D022 NbAl3 (space group I4/mmm), +1% biaxial strain in the (110) plane by r2SCAN meta-GGA => density of states within about 0.2 eV of the Fermi energy 0.150 states/eV per atom, elastic strain energy 3.374 meV per atom, average in-plane stress (σ$_{xx}$ + σ$_{yy}$)/2 (tensile > 0) 3.353 GPa, mean carrier speed at the Fermi energy 2.944 10⁵ m/s